Task: estimate the r2SCAN+rVV10 result for ordered KTe0.5Se1.5 (P2_1/c).
Answer: computed electronic band gap 1.8 eV